Relaxed structures from a DFT study of randomly placed Nb atoms on W sites in W (Im-3m); 25.0 per 100 lattice sites

They can include metastable forms, forms that only their symmetry keeps from distorting, and reference structures, such as a clean host or a free molecule. Many lattices were held, and may come from another functional. Learned potentials proposed many of the starting structures, and made any amorphous part.

A periodic cell (50 Nb and 150 W atoms), relaxed in PBEsol with the lattice free:
200
Lattice="-3.179 -6.3515 -12.6962 3.1826 -12.7011 6.3463 -14.2982 -1.5832 4.7569" pbc="T T T"
Nb -4.773 -7.934 -11.132
W -6.36 -9.552 -9.511
Nb -3.184 -9.557 -9.525
W -6.359 -6.342 -9.523
W -3.194 -6.312 -9.528
W -1.607 -14.298 -7.95
W -7.956 -11.13 -7.951
W -4.777 -11.147 -7.952
W -4.775 -7.953 -7.968
W -4.769 -4.764 -8.004
W -1.6 -11.13 -7.946
Nb -11.122 -7.953 -7.937
W -7.969 -7.953 -7.949
W -14.282 -7.945 -7.933
W -0.001 -19.042 -6.352
W -6.353 -15.875 -6.367
W -3.155 -15.878 -6.361
W -12.719 -12.684 -6.363
W -9.536 -12.678 -6.393
W -6.354 -12.687 -6.392
W -3.171 -12.704 -6.386
W -3.18 -9.558 -6.355
Nb -15.873 -9.514 -6.362
W -12.709 -9.535 -6.352
Nb -6.372 -9.545 -6.357
W -12.721 -6.353 -6.355
Nb -6.386 -6.363 -6.363
Nb -3.172 -6.346 -6.358
W -9.531 -9.532 -6.343
W -9.54 -6.354 -6.344
W -7.918 -17.475 -4.78
W -4.756 -17.473 -4.768
W -1.582 -17.462 -4.781
W -14.326 -14.272 -4.756
Nb -11.135 -14.274 -4.782
Nb -7.921 -14.288 -4.799
Nb -4.759 -14.303 -4.791
W -1.578 -14.318 -4.788
W -14.281 -11.136 -4.78
W -11.12 -11.107 -4.792
W -7.951 -11.103 -4.773
W -4.77 -11.124 -4.784
W -1.588 -11.117 -4.79
W -1.577 -7.952 -4.761
W -14.297 -7.911 -4.789
W -11.103 -7.94 -4.793
W -7.99 -4.781 -4.754
Nb -4.776 -7.966 -4.742
W -7.975 -7.943 -4.736
Nb -4.771 -4.754 -4.734
W -1.558 -4.749 -4.741
W -9.541 -19.052 -3.18
W -6.342 -19.047 -3.163
W -12.73 -15.888 -3.172
Nb -9.542 -15.907 -3.18
W -6.339 -15.927 -3.182
W -3.14 -15.91 -3.2
W 0.005 -15.871 -3.191
W -12.724 -12.689 -3.181
Nb -9.549 -12.667 -3.181
W -6.368 -12.669 -3.193
Nb -3.15 -12.707 -3.212
W 0.025 -12.721 -3.19
Nb -15.874 -9.523 -3.181
Nb -12.706 -9.537 -3.192
W -9.522 -9.522 -3.19
W -6.385 -9.513 -3.173
W -3.175 -9.507 -3.195
W -9.513 -6.352 -3.198
W -15.876 -6.334 -3.208
Nb -12.723 -6.346 -3.2
Nb -6.351 -3.178 -3.164
W -3.163 -3.15 -3.153
W -6.382 -6.357 -3.129
Nb -3.172 -6.336 -3.14
W -11.132 -17.482 -1.586
W -7.923 -17.496 -1.601
W -4.783 -17.488 -1.62
W -14.307 -17.449 -1.578
Nb -14.31 -14.294 -1.599
W -11.166 -14.279 -1.575
Nb -7.936 -14.28 -1.583
Nb -4.778 -14.31 -1.598
W -1.547 -14.292 -1.62
W -14.295 -11.141 -1.58
W -11.119 -11.12 -1.582
W -7.953 -11.086 -1.583
Nb -4.806 -11.094 -1.603
Nb -1.563 -11.102 -1.592
Nb -11.09 -7.958 -1.589
W -14.315 -7.945 -1.567
W -7.936 -7.939 -1.579
W -4.792 -7.919 -1.564
W -1.586 -7.902 -1.564
W -14.344 -4.758 -1.587
Nb -11.091 -4.76 -1.59
W -7.921 -4.794 -1.575
W -1.579 -4.744 -1.563
W -1.592 -1.597 -1.583
W -4.756 -4.754 -1.535
W -12.706 -19.039 -0.008
W -12.709 -15.884 0.002
Nb -9.545 -15.883 -0.002
W -6.363 -15.905 0.012
Nb -3.178 -15.884 -0.01
Nb 0.01 -15.857 -0.013
W -12.692 -12.713 -0.004
W -9.554 -12.685 0.01
W -6.396 -12.697 0.029
Nb -3.155 -12.71 0.02
W 0.015 -12.71 0
W -12.714 -9.554 -0.011
W -9.511 -9.541 -0.009
W -6.379 -9.494 0.001
Nb -3.175 -9.482 0.015
W -0.003 -9.506 0.018
W -9.482 -6.351 0.017
W -6.341 -6.356 0.023
Nb -12.72 -6.348 0.022
W -3.18 -6.334 0.02
W -0.015 -6.336 0.025
Nb -9.523 -3.179 0.009
W -6.325 -3.217 0.003
W -3.166 -3.194 -0.012
W 0.008 -3.199 -0.019
W -11.15 -17.462 1.561
W -7.921 -17.469 1.555
W -11.137 -14.274 1.58
W -7.937 -14.259 1.581
W -4.796 -14.281 1.602
W -1.56 -14.252 1.615
W 1.59 -14.281 1.587
Nb -14.291 -11.114 1.572
W -11.111 -11.14 1.557
W -7.943 -11.109 1.572
Nb -4.783 -11.097 1.611
W -1.565 -11.093 1.62
Nb 1.588 -11.096 1.583
W -14.318 -7.927 1.604
Nb -11.107 -7.936 1.593
W -7.917 -7.928 1.573
W -4.766 -7.915 1.605
W -1.583 -7.918 1.605
W -14.316 -4.767 1.613
W -11.1 -4.765 1.638
W -7.919 -4.784 1.606
W -4.762 -4.769 1.6
W -1.597 -4.778 1.578
Nb -7.926 -1.59 1.593
Nb -4.759 -1.594 1.585
W -6.352 -15.871 3.146
W -12.697 -15.865 3.157
Nb -9.538 -15.854 3.155
W -12.679 -12.714 3.172
W -9.526 -12.689 3.16
W -6.369 -12.685 3.172
W -3.163 -12.697 3.18
W 0.001 -12.705 3.18
Nb -12.709 -9.519 3.196
Nb -9.515 -9.521 3.173
W -6.353 -9.504 3.172
W -3.176 -9.494 3.183
W -0.005 -9.5 3.18
W -6.345 -6.355 3.167
W -3.179 -6.351 3.166
W -0.012 -6.359 3.168
W -12.715 -6.333 3.203
W -9.512 -6.335 3.19
W -12.702 -3.185 3.19
W -9.543 -3.198 3.185
W -6.341 -3.215 3.188
W -11.137 -14.277 4.725
W -7.917 -14.243 4.728
W -11.124 -11.102 4.745
W -7.901 -11.097 4.737
W -7.914 -7.908 4.74
W -4.755 -7.93 4.742
W -1.589 -7.938 4.744
Nb -4.747 -14.273 4.759
W -1.561 -14.275 4.775
W -4.755 -11.094 4.766
Nb -1.583 -11.104 4.772
W 1.582 -11.105 4.777
W -11.133 -7.892 4.781
W -11.101 -4.763 4.759
W -7.936 -4.766 4.754
Nb -9.517 -12.672 6.331
W -6.357 -12.672 6.336
W 0.016 -12.695 6.336
Nb -9.539 -9.509 6.341
W -6.342 -9.532 6.312
W -12.704 -6.36 6.34
Nb -9.533 -15.861 6.353
W -3.168 -12.679 6.351
W -12.721 -9.512 6.359
Nb -11.134 -14.3 7.946
W -7.915 -11.109 7.931
W -7.909 -14.287 7.957
W -11.145 -11.076 7.961
Nb -9.526 -12.697 9.534

A periodic cell (50 Nb and 150 W atoms), relaxed in PBEsol with the lattice free:
200
Lattice="-0.0065 -6.3578 -12.6984 -12.7016 -6.3553 3.1668 -6.3506 12.7041 -6.3467" pbc="T T T"
Nb -7.96 4.779 -17.458
W -15.872 0.012 -15.863
W -6.332 3.147 -15.861
W -12.733 3.187 -15.866
W -9.543 3.179 -15.868
W -6.36 6.38 -15.888
W -6.359 -0.025 -15.841
W -17.477 -1.573 -14.293
Nb -14.265 -1.591 -14.299
W -11.105 -1.607 -14.286
W -7.961 -1.615 -14.292
W -4.781 -1.602 -14.281
W -17.487 1.601 -14.295
W -14.304 1.586 -14.301
Nb -11.11 1.571 -14.299
W -7.941 1.572 -14.287
W -4.763 1.573 -14.264
W -11.113 4.779 -14.31
Nb -7.948 4.753 -14.289
Nb -4.775 4.758 -14.263
Nb -12.693 -6.353 -12.702
W -15.878 -6.345 -12.678
W -9.541 -6.332 -12.706
W -6.341 -6.322 -12.705
W -0.031 -6.325 -12.692
Nb -15.866 -3.198 -12.684
W -12.676 -3.198 -12.699
W -9.525 -3.19 -12.707
W -6.372 -3.194 -12.709
W -3.186 -3.193 -12.713
Nb -15.881 0.012 -12.697
W -12.706 -0.03 -12.688
W -9.511 -0.05 -12.699
Nb -6.361 -0.015 -12.698
W -3.175 0.011 -12.709
W -6.323 3.134 -12.679
W -15.893 3.167 -12.708
Nb -12.735 3.179 -12.715
W -9.508 3.15 -12.71
W -6.338 6.347 -12.714
W -9.554 6.369 -12.731
W -14.295 -7.95 -11.095
W -11.111 -7.947 -11.112
Nb -7.95 -7.93 -11.11
W -4.767 -7.922 -11.114
W -14.292 -4.786 -11.102
W -11.095 -4.777 -11.135
W -7.94 -4.768 -11.127
W -4.774 -4.77 -11.119
W -1.601 -4.765 -11.122
W -14.266 -1.594 -11.092
W -11.102 -1.611 -11.124
W -7.967 -1.629 -11.12
Nb -4.762 -1.613 -11.114
Nb -1.592 -1.599 -11.121
Nb -11.109 1.542 -11.124
W -17.486 1.588 -11.122
W -14.316 1.567 -11.104
W -7.933 1.576 -11.119
W -4.741 1.602 -11.103
W -4.751 4.749 -11.105
W -14.31 4.766 -11.111
Nb -11.113 4.789 -11.122
Nb -7.921 4.757 -11.114
Nb -7.949 7.921 -11.123
W -15.884 3.163 -9.555
W -12.708 -9.526 -9.53
W -9.543 -9.522 -9.511
W -12.693 -6.351 -9.548
W -9.53 -6.349 -9.537
W -6.35 -6.34 -9.533
W -3.21 -6.336 -9.546
W -15.858 -3.196 -9.503
Nb -12.696 -3.192 -9.531
W -9.529 -3.195 -9.547
W -6.376 -3.202 -9.528
W -3.2 -3.207 -9.532
W -15.855 -0.015 -9.523
W -12.717 -0.043 -9.517
W -9.515 -0.046 -9.523
Nb -6.362 -0.011 -9.513
W -3.191 0.034 -9.514
Nb -12.731 3.165 -9.514
Nb -9.496 3.161 -9.494
W -6.324 3.151 -9.507
W -3.181 3.176 -9.528
W -6.347 6.307 -9.507
W -12.712 6.364 -9.53
W -9.536 6.357 -9.5
Nb -6.364 9.531 -9.521
W -11.115 -7.967 -7.967
W -7.946 -7.944 -7.965
W -11.114 -4.771 -7.98
W -7.915 -4.771 -7.979
W -4.775 -4.776 -7.964
W -1.591 -4.782 -7.97
W -7.96 -1.607 -7.95
Nb -17.452 1.563 -7.967
W -4.763 4.726 -7.963
W -17.463 4.762 -7.968
W -14.312 -4.761 -7.944
W -14.293 -1.588 -7.933
W -11.122 -1.582 -7.945
W -4.769 -1.606 -7.941
Nb -1.594 -1.59 -7.943
W -14.299 1.558 -7.924
Nb -11.115 1.569 -7.909
W -7.939 1.587 -7.914
W -4.752 1.597 -7.933
W -7.939 4.749 -7.922
Nb -14.291 4.754 -7.928
W -11.11 4.785 -7.899
Nb -11.122 7.946 -7.944
W -7.98 7.923 -7.943
W -12.69 -9.555 -6.372
Nb -9.528 -6.374 -6.378
Nb -12.703 -6.349 -6.369
W -6.356 -6.344 -6.389
W -12.728 -3.154 -6.371
Nb -9.534 -3.158 -6.381
W -6.352 -3.165 -6.373
Nb -3.204 -3.176 -6.369
W -15.843 -0.04 -6.366
W -3.186 3.147 -6.382
W -15.841 3.155 -6.357
W -6.366 3.151 -6.351
Nb -15.874 6.354 -6.355
W -9.536 9.559 -6.37
W -12.7 -0.008 -6.344
W -9.529 -0.003 -6.337
Nb -6.365 -0.001 -6.342
W -3.207 0.018 -6.337
W -12.687 3.163 -6.312
W -9.517 3.169 -6.314
W -12.707 6.329 -6.333
W -9.527 6.313 -6.347
Nb -6.362 6.324 -6.34
Nb -6.348 9.538 -6.339
W -11.117 -7.976 -4.762
W -14.324 -4.758 -4.771
Nb -7.927 -4.757 -4.768
W -4.782 -4.757 -4.772
W -14.286 -1.587 -4.805
W -11.114 -1.551 -4.77
W -7.946 -1.574 -4.752
Nb -1.595 -1.568 -4.756
Nb -17.437 1.569 -4.782
W -14.252 1.588 -4.774
W -4.781 1.577 -4.755
W -1.601 1.572 -4.757
W -14.257 4.743 -4.751
Nb -4.785 4.742 -4.753
Nb -17.457 4.777 -4.764
Nb -11.119 7.928 -4.752
Nb -11.13 -4.76 -4.749
W -4.779 -1.582 -4.747
W -11.107 1.592 -4.749
W -7.956 1.595 -4.741
W -11.109 4.745 -4.745
W -7.964 4.736 -4.745
W -14.297 7.935 -4.744
Nb -7.955 7.93 -4.74
W -4.75 7.942 -4.72
W -12.676 -9.532 -3.223
W -9.54 -6.366 -3.171
W -12.706 -6.341 -3.168
Nb -12.705 -3.168 -3.185
W -9.538 -3.152 -3.171
W -6.358 -3.155 -3.198
W -3.21 -3.152 -3.169
Nb -15.853 -0.005 -3.191
W -12.671 0.018 -3.195
W -9.527 0.022 -3.181
W -6.35 0.015 -3.185
W -3.202 0.016 -3.16
W -15.839 3.171 -3.162
W -12.668 3.164 -3.177
W -9.523 3.165 -3.164
W -6.378 3.159 -3.164
Nb -3.192 3.166 -3.164
W -12.703 6.33 -3.178
W -9.518 6.305 -3.161
W -11.123 -4.759 -1.582
W -7.947 -4.764 -1.605
Nb -14.276 -1.592 -1.598
W -11.087 -1.579 -1.594
Nb -7.944 -1.569 -1.597
W -4.766 -1.563 -1.599
W -1.628 -1.554 -1.586
W -14.258 1.602 -1.6
W -11.085 1.598 -1.601
W -7.933 1.597 -1.587
W -4.776 1.584 -1.576
W -1.601 1.595 -1.576
W -12.732 -6.328 -0.014
W -12.708 -3.172 0.001
W -9.546 -3.176 -0.007
Nb -6.359 -3.166 0
W -3.194 0.027 -0.014
Nb -11.132 -4.746 1.594

A periodic cell (50 Nb and 150 W atoms), relaxed in PBEsol with the lattice free:
200
Lattice="0.0018 12.6883 6.3424 0.005 6.3484 -12.6932 -15.9083 -0.0043 0.0041" pbc="T T T"
W -9.562 6.35 -12.669
W -3.151 6.343 -12.664
W -6.377 6.328 -12.633
W -14.275 7.95 -11.116
W -11.132 7.933 -11.092
W -7.957 7.93 -11.071
Nb -4.792 7.904 -11.087
W -1.571 7.92 -11.118
Nb -15.898 6.345 -9.531
W -6.376 6.341 -9.485
W -3.207 6.329 -9.51
W -12.714 6.369 -9.528
W -9.515 6.379 -9.51
W -15.881 9.536 -9.547
W -12.706 9.522 -9.539
W -9.537 9.519 -9.512
W -6.397 9.518 -9.484
Nb -3.174 9.513 -9.502
W -6.398 12.685 -9.513
Nb -3.202 12.678 -9.511
W -14.292 11.091 -7.955
Nb -11.112 11.097 -7.95
W -11.107 14.285 -7.964
W -14.308 4.756 -7.912
Nb -11.128 4.788 -7.92
W -7.926 4.785 -7.925
W -4.781 4.763 -7.928
Nb -1.608 4.752 -7.921
Nb -14.28 7.926 -7.932
W -11.113 7.939 -7.928
W -7.954 7.941 -7.923
W -4.805 7.918 -7.908
Nb -1.608 7.925 -7.916
W -7.956 11.101 -7.934
W -4.81 11.095 -7.902
W -1.589 11.1 -7.905
W -14.278 14.286 -7.934
W -7.964 14.26 -7.94
W -4.817 14.267 -7.906
Nb -1.592 14.272 -7.895
W -9.501 3.199 -6.351
W -6.347 3.209 -6.377
Nb -12.712 12.685 -6.369
W -9.525 12.689 -6.355
W -6.386 12.678 -6.367
W 0 12.671 -6.356
W -9.542 15.84 -6.363
W -12.713 15.867 -6.384
W -12.759 3.193 -6.319
W -3.188 3.193 -6.338
W 0.002 3.193 -6.304
W -15.901 6.334 -6.304
W -3.218 6.348 -6.322
W -12.72 6.364 -6.327
W -9.51 6.38 -6.34
W -6.366 6.359 -6.342
W -12.712 9.508 -6.329
W -9.532 9.512 -6.34
W -6.378 9.506 -6.347
W -3.195 9.51 -6.333
Nb 0.003 9.525 -6.337
W -3.185 12.672 -6.345
W -6.379 15.836 -6.331
W -15.884 15.863 -6.333
W -3.186 15.856 -6.311
W -14.315 4.75 -4.75
Nb -11.135 4.768 -4.754
W -7.95 4.788 -4.772
W -4.759 4.786 -4.783
W -1.595 4.757 -4.768
W -11.131 7.919 -4.761
W -7.947 7.926 -4.774
W -4.784 7.93 -4.766
W -1.613 7.93 -4.755
W -14.337 11.077 -4.757
W -11.129 11.068 -4.785
W -7.929 11.094 -4.789
Nb -4.771 11.096 -4.757
W -1.605 11.104 -4.752
Nb -14.332 14.284 -4.767
W -11.122 14.292 -4.805
W -7.926 14.274 -4.79
Nb -4.771 14.276 -4.752
W -1.597 14.268 -4.754
W -14.296 17.438 -4.761
W -1.602 17.421 -4.751
Nb -11.13 17.465 -4.774
W -7.936 17.458 -4.758
W -14.292 7.915 -4.748
W -4.772 17.438 -4.743
W -15.901 3.174 -3.16
W -9.545 3.193 -3.152
Nb -6.353 3.223 -3.18
W -3.139 3.206 -3.185
Nb -15.901 6.328 -3.17
W -3.202 6.346 -3.198
W -12.733 6.356 -3.16
W -9.522 6.374 -3.169
W -6.363 6.363 -3.183
W -12.713 9.486 -3.169
Nb -9.541 9.51 -3.175
W -6.37 9.505 -3.175
W -3.188 9.513 -3.187
W 0.004 9.507 -3.193
Nb -12.71 12.656 -3.19
Nb -9.518 12.67 -3.194
W -6.37 12.69 -3.174
W -3.183 12.676 -3.171
W -0.033 12.662 -3.205
W -12.734 15.884 -3.193
Nb -9.507 15.862 -3.195
W -6.357 15.878 -3.166
W -3.199 15.866 -3.172
W -0.006 15.879 -3.191
W -12.764 3.156 -3.143
W -14.3 1.593 -1.588
W -11.157 1.564 -1.578
Nb -7.967 1.574 -1.565
Nb -4.763 1.579 -1.584
W -1.566 1.594 -1.615
W -14.301 4.745 -1.576
W -1.566 4.748 -1.615
Nb -11.139 4.763 -1.584
W -7.956 4.786 -1.587
W -4.783 4.784 -1.617
W -14.289 7.92 -1.579
W -11.134 7.913 -1.573
W -7.957 7.914 -1.591
W -4.788 7.94 -1.625
Nb -1.589 7.945 -1.61
Nb -14.319 11.072 -1.581
W -11.145 11.059 -1.558
W -7.924 11.096 -1.593
W -4.761 11.113 -1.611
W -1.607 11.099 -1.614
Nb -14.324 14.293 -1.575
Nb -11.138 14.291 -1.571
W -7.901 14.296 -1.591
W -4.768 14.282 -1.597
Nb -1.606 14.279 -1.596
Nb -15.886 0.004 0.002
W -12.729 0.005 -0.008
W -15.88 3.167 -0.01
W -12.736 3.162 0.012
Nb -9.559 3.176 0.031
W -6.391 3.207 0.019
Nb -3.141 3.176 -0.016
W -15.864 6.315 -0.006
W -12.714 6.346 0.007
Nb -3.192 6.345 -0.029
W -9.539 6.355 0.011
W -6.392 6.364 -0.013
W -15.881 9.517 -0.006
W -12.705 9.485 0.013
W -9.554 9.497 0.005
Nb -6.385 9.508 -0.018
W -3.194 9.533 -0.039
W -12.721 12.65 0.041
Nb -9.529 12.656 -0.005
W -6.361 12.683 -0.048
W -3.174 12.69 -0.025
Nb -0.003 12.689 0.02
Nb -1.568 7.946 1.547
W -14.282 4.746 1.567
W -1.534 4.737 1.564
W -11.14 4.766 1.594
W -7.969 4.768 1.603
Nb -4.814 4.759 1.59
W -14.259 7.919 1.563
W -11.126 7.926 1.582
W -7.989 7.911 1.595
W -4.826 7.936 1.577
W -14.286 11.098 1.594
W -11.142 11.075 1.613
W -7.969 11.085 1.605
Nb -4.775 11.118 1.57
W -1.581 11.139 1.558
W -14.31 14.288 1.615
Nb -11.147 14.273 1.614
Nb -7.95 14.282 1.583
Nb -4.75 14.286 1.566
W -1.58 14.3 1.59
Nb -15.873 6.322 3.166
W -9.539 6.347 3.162
W -12.71 6.352 3.151
Nb -15.855 9.528 3.165
W -12.703 9.514 3.165
W -9.566 9.487 3.163
W -6.405 9.466 3.163
Nb -3.198 9.513 3.157
W -9.58 12.648 3.185
W -15.875 12.713 3.171
W -12.733 12.671 3.198
W -6.38 12.669 3.163
W -3.132 12.715 3.152
W -14.277 11.108 4.756
W -11.135 11.091 4.758
Nb -7.967 11.081 4.771
Nb -4.789 11.1 4.776
Nb -1.587 11.118 4.771
